First-principles data

amorphous In-Zn oxide (In:Zn = 2:1), O atom (bonded to 3 In; 2.77 Å from the defect) at an O vacancy (charge +2; the missing O was bonded to 2 In and 1 Zn; nearest metals In at 2.4 Å, Zn at 2.6 Å, In at 2.8 Å, In at 3.0 Å and In at 3.1 Å) by HSE06 on r2SCAN geometries (remark: such values missed their lab check; a learned potential made the glass) -> oxygen-17 quadrupolar coupling C_Q 3.37 MHz
amorphous InGaZnO4 (cooled at 3 K/ps), O atom (bonded to 4 In; 3.84 Å from the defect) at an O vacancy holding one H (charge +1; as H on metal; the missing O was bonded to 2 In and 2 Zn; nearest metals Zn at 1.9 Å, In at 2.0 Å, Zn at 2.3 Å, In at 2.4 Å and Ga at 3.4 Å) by LAK on r2SCAN geometries (remark: such values missed their lab check; a learned potential made the glass) -> oxygen-17 quadrupolar coupling C_Q 1.16 MHz
amorphous multicomponent oxide with In, Ga and Zn cations in a mole ratio of 2:3:1, O atom (bonded to 1 In and 3 Ga at 1.88 to 2.30 Å), quenched sample no. 5, free of defects by r2SCAN with semicore states (remark: such values missed their lab check; a learned potential made the glass) -> oxygen-17 quadrupolar coupling C_Q -2.16 MHz
amorphous Ga-Zn-O with Ga:Zn = 5:1, O atom (bonded to 3 Ga at 1.82 to 1.95 Å) (the higher in coupling of 2 such), quenched sample no. 3, free of defects by r2SCAN with semicore states (remark: such values missed their lab check; a learned potential made the glass) -> oxygen-17 quadrupolar coupling C_Q 6.09 MHz
amorphous In-Ga-Zn oxide (In:Ga:Zn = 1:4:1), O atom (bonded to 1 In and 2 Ga; 2.96 Å from the defect) (the lower in coupling of 2 such) at an O vacancy (charge +2; the missing O was bonded to 1 In, 2 Ga and 1 Zn; nearest metals In at 2.4 Å, Ga at 2.5 Å, Zn at 2.7 Å, Ga at 2.8 Å and Zn at 3.2 Å) by HSE06 on r2SCAN geometries (remark: such values missed their lab check; a learned potential made the glass; includes a lasting rearrangement of the glass; the sign means little, as η is near 1) -> oxygen-17 quadrupolar coupling C_Q 5.97 MHz
amorphous In-Ga-O with In:Ga = 3:1, O atom (bonded to 4 In; 3.44 Å from the defect) at an O vacancy (charge 0; the missing O was bonded to 3 In and 1 Ga; nearest metals In at 1.8 Å, In at 2.0 Å, Ga at 2.1 Å, In at 2.7 Å and Ga at 3.7 Å) by HSE06 on r2SCAN geometries (remark: such values missed their lab check; a learned potential made the glass; it may ionize in a larger cell) -> oxygen-17 quadrupolar coupling C_Q -3.58 MHz
amorphous In-Ga-Zn oxide (In:Ga:Zn = 1:2:1), O atom (bonded to 1 In, 1 Ga and 1 Zn; 3.59 Å from the defect) at an O vacancy (charge +2; the missing O was bonded to 2 In, 1 Ga and 1 Zn; nearest metals Ga at 2.1 Å, In at 2.3 Å, Zn at 2.6 Å, In at 3.1 Å and Zn at 3.3 Å) by LAK on r2SCAN geometries (remark: such values missed their lab check; a learned potential made the glass) -> oxygen-17 quadrupolar coupling C_Q 5.02 MHz
amorphous In-Zn-O with In:Zn = 1:5, O atom (bonded to 4 Zn; 3.08 Å from the defect) at an O vacancy (charge 0; the missing O was bonded to 4 Zn; nearest metals Zn at 1.7 Å, Zn at 1.8 Å, Zn at 1.9 Å, Zn at 2.1 Å and Zn at 3.2 Å) by r2SCAN meta-GGA (remark: such values missed their lab check; a learned potential made the glass; it may ionize in a larger cell) -> oxygen-17 quadrupolar coupling C_Q 3.13 MHz, EFG asymmetry parameter η 0.85
amorphous multicomponent oxide with In, Ga and Zn cations in a mole ratio of 1:1:2, O atom (bonded to 1 In and 2 Ga; 3.37 Å from the defect) at an O vacancy holding one H (charge +1; as H on metal; the missing O was bonded to 2 Ga and 1 Zn; nearest metals Ga at 1.8 Å, Zn at 2.2 Å, Ga at 2.9 Å, Zn at 3.1 Å and Zn at 3.2 Å) by LAK on r2SCAN geometries (remark: such values missed their lab check; a learned potential made the glass; includes a lasting rearrangement of the glass) -> oxygen-17 quadrupolar coupling C_Q 6.27 MHz
amorphous In-Ga-O with In:Ga = 1:5, O atom (bonded to 3 Ga; 3.90 Å from the defect) at interstitial H (charge +1; as a hydroxyl; nearest metals Ga at 2.5 Å, Ga at 2.6 Å, In at 2.7 Å, Ga at 3.2 Å and Ga at 3.4 Å) by r2SCAN meta-GGA (remark: such values missed their lab check; a learned potential made the glass; includes a lasting rearrangement of the glass) -> oxygen-17 quadrupolar coupling C_Q 3.76 MHz, EFG asymmetry parameter η 0.53
amorphous Ga-Zn-O with Ga:Zn = 2:1, O atom (bonded to 1 Ga and 2 Zn; to 1 Ga and 3 Zn without the defect; 2.82 Å from the defect) at an O vacancy holding two H (charge +2; as one H on metal and a hydroxyl; the missing O was bonded to 2 Ga and 1 Zn; nearest metals Zn at 1.7 Å, Ga at 1.8 Å, Ga at 3.1 Å, Ga at 3.3 Å and Ga at 3.3 Å) by r2SCAN meta-GGA (remark: such values missed their lab check; a learned potential made the glass; includes a lasting rearrangement of the glass) -> oxygen-17 quadrupolar coupling C_Q 4.55 MHz, EFG asymmetry parameter η 0.22
amorphous In-Zn oxide (In:Zn = 1:1), O atom (bonded to 3 In and 1 Zn; 3.96 Å from the defect) at an O vacancy (charge +2; the missing O was bonded to 4 In; nearest metals In at 1.7 Å, In at 2.5 Å, In at 2.7 Å, In at 2.7 Å and Zn at 3.5 Å) by LAK on r2SCAN geometries (remark: such values missed their lab check; a learned potential made the glass; the structure isn't a minimum in HSE06) -> oxygen-17 quadrupolar coupling C_Q -2.57 MHz
amorphous In-Ga oxide (In:Ga = 1:1), O atom (bonded to 3 In and 1 Ga; 3.95 Å from the defect) at interstitial H (charge +1; as a hydroxyl; nearest metals Ga at 2.5 Å, In at 2.6 Å, Ga at 2.6 Å, Ga at 2.7 Å and In at 2.8 Å) by LAK on r2SCAN geometries (remark: such values missed their lab check; a learned potential made the glass; includes a lasting rearrangement of the glass) -> oxygen-17 quadrupolar coupling C_Q -2.20 MHz
amorphous In-Ga-Zn oxide (In:Ga:Zn = 1:3:6), O atom (bonded to 1 Ga and 2 Zn; 3.38 Å from the defect) at interstitial H (charge -1; as H on metal; nearest metals Zn at 1.7 Å, Zn at 1.7 Å, Ga at 2.9 Å, Zn at 3.1 Å and Ga at 3.4 Å) by r2SCAN meta-GGA (remark: such values missed their lab check; a learned potential made the glass; usually not the lowest form at this charge) -> oxygen-17 quadrupolar coupling C_Q 4.85 MHz, EFG asymmetry parameter η 0.77
amorphous multicomponent oxide with In, Ga and Zn cations in a mole ratio of 1:1:4, O atom (bonded to 1 Ga and 2 Zn at 1.81 to 1.95 Å), quenched sample no. 5, free of defects by r2SCAN with semicore states (remark: such values missed their lab check; a learned potential made the glass) -> oxygen-17 quadrupolar coupling C_Q -4.33 MHz
amorphous multicomponent oxide with In, Ga and Zn cations in a mole ratio of 2:1:2, O atom (bonded to 2 In, 1 Ga and 1 Zn at 1.86 to 2.20 Å), quenched sample no. 5, free of defects by LAK on r2SCAN geometries (remark: such values missed their lab check; a learned potential made the glass) -> oxygen-17 quadrupolar coupling C_Q -1.54 MHz